Computed values

HSE06 ΔSCF on r²SCAN+rVV10 geometries gives an O atom (in C3H9OSi; bonded to Si, and to Hf of the surface) of reacted SiMe3(OH) (split into C3H9OSi (on Hf) and H (on O)) on clean (-111) face of HfO2 in the monoclinic phase (adsorbate coverage of 0.76 per nm²) (remark: its lab check passed, but had no case like this; other products may be lower) a core-level O 1s binding energy (from the vacuum level of the adsorbate-free surface, calibrated to one measured line) of 535.16 eV and a core-level O 1s binding-energy shift (relative to the substrate's own line) of -0.32 eV. r²SCAN ΔSCF on r²SCAN+rVV10 geometries predicts that a surface O atom (bonded to H and Si; donating an H bond to Br; 1.3 Å below the adsorbate-free surface's top heavy atom) beside reacted HBr (split into CH3Br (with CH3 from the slab, with no bond to the surface) and H (on O)) on OCH3-terminated α-cristobalite SiO2(101) (4.9 OCH3/nm²) (adsorbate coverage of 0.61 per nm²) (remark: its lab check passed, but had no case like this; other products may be lower) has a core-level O 1s binding energy (from the vacuum level of the adsorbate-free surface, calibrated to one measured line) of 537.15 eV, a core-level O 1s binding-energy shift (relative to the substrate's own line) of 0.30 eV, an initial-state part of the O 1s shift (relative to the substrate's own line) of -0.05 eV and a final-state (screening) part of the O 1s shift (relative to the substrate's own line) of 0.35 eV.